First-principles data

| Compound | Space group | Case | Theory | Remark | Result |
|---|---|---|---|---|---|
| AlGeNTi | P-6m2 | - | rev-vdW-DF2 | - | formation energy -0.46 eV/atom |
| Ge2SSe | Pmn21 | under biaxial strain of -1.5% in the (010) plane | rev-vdW-DF2 | doubtful | hole mass (harmonic mean over directions) 0.383 m_e |
| GePtZr | F-43m | - | HSEsol | - | calculated smallest direct gap 2.408 eV |
| GeMgO3 ilmenite | - | under 2.5 GPa pressure | TASK | - | electron effective mass 0.44 m_e |